Within HSE06, the N$_{i}$ defect in cubic diamond (C) (defect charge of -1) (remark: from a small supercell, whose images affect the defect strongly) is found to have a shortest N–C interatomic distance of 1.27 Å, a N–C stretching force constant for the nearest C atom of 67.8 eV/Å², a nitrogen–carbon separation for the 2nd to 3rd closest neighbouring carbon atoms of 1.37 Å and a N–C stretching force constant for the 2nd to 3rd nearest C atoms of 33.9 eV/Å².